Calculated properties

Mg<sub>2</sub>TiO<sub>4</sub> [Pnma, no. 62] by HSE06 => mean atomic volume 11 Å^3/atom
Sr2CoSbO6 [C2/m] by PBE => mean atomic volume 13 Å^3/atom